DFT results

Mg2PtSn2O8 [C2/m], (100) surface, slab: large
functional: the study of adsorption in HSE06+D4 (starting from r2SCAN's structures)
adsorption energy of OH by HSE06+D4: 1.93 eV

AlTaO4 [I41md], (110) surface, slab: large
functional: the study of adsorption in HSE06+D4 (starting from r2SCAN's structures)
adsorption energy of OH by HSE06+D4: 1.40 eV

β-gallium sesquioxide [#12], (100) face
functional: the study of adsorption in HSE06+D4 (starting from r2SCAN's structures)
adsorption energy of OH by HSE06+D4: 2.33 eV

Gd$_{4}$La$_{2}$O$_{9}$ [#12], (20$\bar{1}$) face, slab: large
functional: the study of adsorption in HSE06+D4 (starting from r2SCAN's structures)
adsorption energy of OH by HSE06+D4: 1.60 eV

Tl$_{3}$VO$_{4}$ (thallium(I) orthovanadate) [#44], (110) face, slab: large
functional: the study of adsorption in HSE06+D4 (starting from r2SCAN's structures)
adsorption energy of OH by HSE06+D4: 1.70 eV

NiSnO$_{3}$ (nickel(II) stannate) [#148], (0001) face, slab: large
functional: the study of adsorption in HSE06+D4 (starting from r2SCAN's structures)
adsorption energy of OH by HSE06+D4: 1.39 eV

Mo$_{2}$Hf$_{2}$SiO$_{12}$ [#60], (100) face, slab: large
functional: the study of adsorption in HSE06+D4 (starting from r2SCAN's structures)
adsorption energy of OH by HSE06+D4: 1.89 eV

thortveitite-type YPS, (110) face, slab: large
functional: the study of adsorption in HSE06+D4 (starting from r2SCAN's structures)
adsorption energy of OH by HSE06+D4: 1.72 eV